Calculated properties

compound; space group; case; method; remark; result
hexagonal TaN; P-62m, No. 189; carbon interstitial (C_i), most stable site, C taken from diamond; PBEsol on rescaled r2SCAN geometries; "not checked against measurements; the lowest interstitial has a host atom off its site, which may take a high barrier to reach; in the undisturbed crystal it would dissolve less, bind to vacancies much more strongly and perhaps move faster"; solution energy E_sol excluding zero-point energy 2.06 eV
vitreous TiSi2O6; -; one CO molecule, at one cell's lowest site, centred 3.06 Å from the nearest atom of the undisturbed glass, closest contact C to O 2.88 Å; r2SCAN on r2SCAN+rVV10 geometries; "not checked against measurements; a learned potential made the glass"; insertion energy (from the gas phase, negative when bound) -0.08 eV
hexagonal Os; P63/mmc, No. 194; substitutional zinc (Zn_Os); optB86b-vdW on r2SCAN geometries; not checked against measurements; E_sol(Zn) vs. bulk Zn 1.18 eV
HfN; Fm-3m; Cl trapped at a vacancy of N, Cl next to 6 Hf and 12 N, including the vacancy's formation, Cl taken from Cl2 gas, removed N referred to the pure element; PBEsol on rescaled r2SCAN geometries; not checked against measurements; "solution energy E_sol excluding zero-point energy 5.14 eV; E_sol incl. r2SCAN ZPE 5.18 eV"